- Ir (iridium) (Fm-3m), brittle cleavage along a (111) sheet of Au solutes occupying Ir lattice sites, Au areal density 3.91 nm⁻², i.e. 1 per 4 in-plane primitive cells, uncharged cell, interlayer spacing 2.22 Å at the cut: r2SCAN cohesive stress at a rigid separation of 0.25 Å 31.2 GPa, cohesive stress at a rigid separation of 0.45 Å 35.7 GPa, cohesive stress at a rigid separation of 0.65 Å 32.7 GPa, cohesive stress at a rigid separation of 0.9 Å 25.5 GPa, cohesive stress at a rigid separation of 1.4 Å 13.0 GPa, cohesive stress at a rigid separation of 2.2 Å 3.90 GPa
- Cu (copper) (Fm-3m), (100) cleavage with H occupying interstitial sites on the fracture plane, H areal density 3.92 nm⁻², i.e. 1 per 4 in-plane primitive cells, uncharged cell, interlayer spacing 1.79 Å at the cut: r2SCAN cohesive stress at a rigid separation of 0.25 Å 16.6 GPa, cohesive stress at a rigid separation of 0.45 Å 21.1 GPa, cohesive stress at a rigid separation of 0.55 Å 21.5 GPa, cohesive stress at a rigid separation of 0.65 Å 21.2 GPa, cohesive stress at a rigid separation of 0.9 Å 18.4 GPa, cohesive stress at a rigid separation of 1.4 Å 11.5 GPa